HSE06 gives Y9ZrIn6 [P1] (far pair) a density of states within about 0.4 eV of the Fermi level of 0.656 states/eV per atom.